Calculated properties

* FrMnSb in P4/nmm, tetragonal: DFT-LDA largest on-site spin moment 3.653 μB